Simulation summary

Task: estimate the harmonic transition-state theory on r2SCAN+rVV10//rev-vdW-DF2 result for cyclo[C(C(CH₂)(CH₃))CH(O)CHC(CH₂)CHCH]_ad + O_ad → cyclo[C(C(CH₂)₂)CH(O)CHC(CH₂)CHCH]_ad + OH_ad on the (0001) surface of Ru (remark: the same calculation in rev-vdW-DF2 missed its lab check on barriers).
Answer: log₁₀(k_1/s⁻¹), forward step, per site with θ = 1 for each adsorbed reactant, T = 200 °C 0.8, log₁₀(k_1/s⁻¹), forward step, per site with θ = 1 for each adsorbed reactant, T = 300 °C 2.9, log₁₀(k_1/s⁻¹), forward step, per site with θ = 1 for each adsorbed reactant, T = 400 °C 4.5 and common logarithm of the rate constant of the back reaction in s⁻¹ per site, at 300 °C and unit coverages 3.6

Q: What does harmonic transition-state theory on r2SCAN+rVV10//rev-vdW-DF2 give for cyclo[C(CCH)CHCH(O)CHCHCH]_ad + O_ad → cyclo[C(CC)CHCH(O)CHCHCH]_ad + OH_ad on the (111) surface of Mo (remark: the same calculation in rev-vdW-DF2 missed its lab check on barriers)?
A: The log₁₀(k_1/s⁻¹), forward step, per site with θ = 1 for each adsorbed reactant, T = 200 °C is 3.0, the log₁₀(k_1/s⁻¹), forward step, per site with θ = 1 for each adsorbed reactant, T = 300 °C is 4.8, the log₁₀(k_1/s⁻¹), forward step, per site with θ = 1 for each adsorbed reactant, T = 400 °C is 6.0 and the common logarithm of the rate constant of the back reaction in s⁻¹ per site, at 300 °C and unit coverages is 4.4.